Simulation summary

Within SevenNet-0 (machine-learned potential), PdNi2CuIn6 (space group Pm) is found to have a bulk modulus of 88 GPa.

YCrRh6 (space group P4/mmm) was studied in MACE-MPA-0 (machine-learned potential), where its bulk modulus equals 192 GPa.

Hf5In3 (space group Cmmm) was studied in r2SCAN, where its bulk modulus equals 105 GPa.

Within r2SCAN, LiMgPtBi (space group F-43m) (on the lattice of LiMgPtSb) is found to have a bulk modulus of 116 GPa.